Computed values

formula	system	method	remark	result
amorphous GeO2	reaction Ge-O + H2 → Ge-H + H-O of one molecule with one Ge-O bond, at one 1.77 Å bond picked for a low transition state and for a low product, with the attacked Ge bonded to 4 O, and the leaving O to 2 Ge at an angle of 114° to the bond	PBE0-D3(BJ) on r2SCAN+rVV10 geometries	the same calculation in r2SCAN+rVV10 missed its lab check on reaction energies; a learned potential made the glass; reducing the cations instead may be far more favourable	E(product) − E(empty glass) − E(free molecule) -0.80 eV
reaction RuO(Cp)* → Ru(Cp)* + O* on Ru(0001)	-	RPBE//rev-vdW-DF2	this method puts whole depositions too far uphill	energy change of the surface reaction, each species adsorbed on its own -0.65 eV
cyclo[CCH(O)CHCHCHCH]* + * → cyclo[CCH(O)CCHCHCH]* + H* over Mo(111)	-	rev-vdW-DF2	not checked against measurements	energy change of the surface reaction, each species adsorbed on its own -0.14 eV
bare C54 TiSi2(001) surface	reaction MoCp2H2 → MoH2(C5H5)* + C5H5* (MoCp2H2 = bis(cyclopentadienyl)dihydridomolybdenum), 1.57 nm² surface unit cell	RPBE//r2SCAN+rVV10	not checked against measurements; other bonds change too; the slab has a lower form	reaction energy from the separated reactants to the adsorbed products -1.80 eV
CHCNH2* → CCNH2* + H* on Ni/Si-terminated NiSi(111)	-	r2SCAN+rVV10//rev-vdW-DF2	not checked against measurements	energy change of the surface reaction, each species adsorbed on its own 0.23 eV
the reaction Rh(hfac)* → Rh(CF3C(O)CC(CF3)O)* + H* on Rh(211)	hfac: hexafluoroacetylacetonate	RPBE//rev-vdW-DF2	this method puts whole depositions too far uphill	energy change of the surface reaction, each species adsorbed on its own -0.02 eV
a-HfO2 with a surface OH coverage of 6.7 per nm²	reaction C3H7O* → C3H6 + O* + H* at a full inhibitor layer of isopropanol (bound by iPrOH + OH* → C3H7O* + H2O; 5.0 per nm²), 1.19 nm² surface unit cell	optB88-vdW//r2SCAN+rVV10	r2SCAN+rVV10 missed its lab check on layers' densities and losses; one patch of a glass that a learned potential made	E_rxn, adsorbed final state 0.71 eV; reaction energy including product desorption 1.17 eV; gaseous product desorption energy 0.46 eV
acetylacetonate dissociation into CH3C(O)CHC(CH2)O and H on the Al/Co-terminated (110) surface of CoAl	acac: acetylacetonate	optB88-vdW//rev-vdW-DF2	not checked against measurements	energy change of the surface reaction, each species adsorbed on its own -0.31 eV
pristine (100) surface of TiN	reaction MoOF4 → MoOF3* + F* at a full inhibitor layer of acetic acid (bound by AcOH → C2H3O2* + ½ H2; 5.6 per nm²), 1.78 nm² surface unit cell	r2SCAN+rVV10	not checked against measurements; other bonds change too; the inhibitors move aside, over an unknown barrier	reaction energy from the separated reactants to the adsorbed products -1.33 eV
amorphous SiO2 with 4.1 OH per nm²	reaction Mo(CO)6 → Mo(CO)5* + CO at a full inhibitor layer of HCOOH (bound by HCOOH + OH* → CHO2* + H2O; 4.1 per nm²), 1.45 nm² cell	HSE06-D3(BJ)//r2SCAN+rVV10	not checked against measurements; one patch of a glass that a learned potential made; the separated products may be too high; the slab has a lower form	overall energy change of reaction from isolated reactants to isolated products 0.86 eV
the reaction RuH(PF3)3* → Ru(PF3)3* + H* on Al-terminated RuAl(100)	-	RPBE//rev-vdW-DF2	this method puts whole depositions too far uphill	energy change of the surface reaction, each species adsorbed on its own -0.57 eV
surface reaction Hf(HN(CH3)2)(NH)(ads) → Hf(NH)(ads) + HN(CH3)2(ads) on HfN(100), Hf/N-terminated	-	optB88-vdW//rev-vdW-DF2	this method puts whole depositions too far uphill; the program warned about an electronic state	energy change of the surface reaction, each species adsorbed on its own 0.05 eV
H-covered Si(110) surface, apart from the reacting sites	reaction SiH2(g) → SiH2* (addition to dangling bonds; the Si atom bridges the two sites) at two bonded surface atoms (bare Si and bare Si), surface cell area 1.25 nm²	r2SCAN+rVV10	not checked against measurements; a structure isn't fully relaxed	E_rxn (product vs. separated reactants) -3.54 eV
the reaction chain-C6* → CCCC* + C2* on Al-terminated γ-TiAl(110)	chain-C6: a chain of bare carbon atoms	optB88-vdW//rev-vdW-DF2	not checked against measurements	energy change of the surface reaction, each species adsorbed on its own 0.46 eV
porous organosilicate glass (SiCOH) with a CH3:Si ratio of 2:3 (Si27C18O45H54 model)	reaction Si-CH3 + H2 → Si-H + CH4 of one molecule with one Si-CH3 bond, attack at the Si of one SiO3C1 unit, 1.84 Å bond taken as typical, leaving C attached to 3 H and 1 Si at 111°, 111° and 111° to this bond	r2SCAN on r2SCAN+rVV10 geometries	the same calculation in r2SCAN+rVV10 missed its lab check on reaction energies; the glass is a bond-switching model	energy of reaction (referenced to the free gas and pristine glass, with the byproduct desorbed to the gas phase, negative when favorable) -0.10 eV
loss of one H atom from adsorbed CH3OH to the surface, forming CH3O* and H*, on Si-terminated WSi2(112) in the tetragonal phase	-	optB88-vdW//rev-vdW-DF2	not checked against measurements	energy change of the surface reaction, each species adsorbed on its own -1.51 eV